We ran DFT-PBE on SnGeSc₄Te₈ (space group No. 21) and found that its E_f is -0.83 eV atom⁻¹.
When Ag₂K₄SbAs (space group No. 38) is calculated with SevenNet-l3i5 (machine-learned potential), the E_f is -0.43 eV atom⁻¹.
When Pb₅S₄Se (space group No. 166) is calculated with DFT-PBE (remark: doubtful: it includes the strain energy of another functional's geometry), the E_f is -0.55 eV atom⁻¹.
When Zr₇HfC₅N₃ (space group No. 8) is calculated with DFT-PBE (remark: doubtful: it includes the strain energy of another functional's geometry), the E_f is -1.28 eV atom⁻¹.